Simulation summary

Al3Sc (111) coating on V2O5 (001) (shcherbinaite structure); r2SCAN+rVV10 with HSE06 band edges (remark: the interface didn't stay intact); electron barrier 0.32 eV
I4/mmm MoSi2(110) on Pm-3m KMgH3(110); r2SCAN+rVV10; shortest distance across 1.80 Å; interface dipole 0.39 eV
Au (001) coating on Pt2Si (101) (ThH2 structure); r2SCAN+rVV10; work of separation 2.35 J/m²; work of adhesion (at most twice the metal's surface energy) 2.35 J/m²; spacing 1.99 Å
3C-SiC (100)/Hf2Cu interface; r2SCAN with HSE06 band edges (remark: this method failed its lab check); electron barrier 0.00 eV; hole barrier 2.23 eV
α-Ga2O3 (0001)/CoSn2 interface; r2SCAN with HSE06 band edges (remark: this method failed its lab check); electron barrier 1.29 eV; hole barrier 3.34 eV
film of WC-type MoP (10-11) on rock-salt TmN (100); r2SCAN+rVV10; shortest distance across 2.15 Å; interface dipole 1.17 eV
film of bcc Nb (111) on hexagonal PbI2 (0001) [4H polytype]; r2SCAN+rVV10 (remark: this method failed a lab check: work of separation); work of separation 0.76 J/m²
Mg-for-Ga substitution at the Pd/GaN interface, Pd(001) on GaN(0001), 1.42 x 10^14 cm^-2; HSE06 (remark: a coarse k-mesh; a lone dopant may differ; an idealized interface; the same calculation in r2SCAN failed its lab check on Si and Ge); shift of the electron barrier (doped less clean) 0.17 eV
ML antimonene supported on Ti (11-20); r2SCAN+rVV10 with HSE06 band edges (remark: the sheet didn't stay whole; this method failed a lab check: a barrier's change between two contacts, against spectra); electron barrier 1.239 eV; hole barrier 0.23 eV
tetragonal CuGaSe2 (110) with a tetragonal ZnGeP2 (110) overlayer; r2SCAN+rVV10 with HSE06 band edges (remark: not checked against measurements); valence offset (film less substrate) -0.03 eV; conduction offset (film less substrate) 0.48 eV
film of tetragonal AgGaSe2 (110) on tetragonal AgInS2 (110), fit 2; r2SCAN+rVV10; work of separation 1.05 J/m²; shortest distance across 2.29 Å; interface dipole -0.04 eV
crystalline Pt3Ti electrode on a-Al2O3, with 7 interfacial O atoms per nm²; r2SCAN (remark: a learned potential made the glass; this method failed its lab check); effective work function 6.213 eV
Ge (110)/Ta2Co interface; r2SCAN; interface energy 0.97 J/m²
amorphous Hf0.9Al0.1O1.19N0.51 on GaP; r2SCAN (remark: a learned potential made the glass; this method failed its lab check); insulator density 9.011 g/cm³; insulator's optical permittivity 4.977
crystalline Zr3Hf on amorphous HfO2; r2SCAN (remark: a learned potential made the glass); work function of the parted electrode 3.863 eV; unrelaxed work of separation 3.996 J/m²
InRu electrode on a-SiO2; r2SCAN with HSE06 band edges (remark: a learned potential made the glass; doubtful); hole barrier 5.224 eV